Simulation summary

Q: What does Boltzmann equation in the hybrid HSE06 give for Sr2MgAs2 (space group Ibam) (temperature: 300)?
A: The mean lattice thermal conductivity at 300 K by the Boltzmann equation in HSE06 is 2.28 W/(m K), the lattice thermal conductivity in its worst direction at 300 K by the Boltzmann equation in HSE06 is 1.83 W/(m K), the ratio of the best direction's lattice thermal conductivity to the worst's at 300 K by the Boltzmann equation in HSE06 is 1.52, the mean width of the phonons, as a share of their frequency, at 300 K by the Boltzmann equation in HSE06 is 1.96 % and the share of the lattice thermal conductivity that is tunnelling between modes at 300 K by the Boltzmann equation in HSE06 is 7.31 %.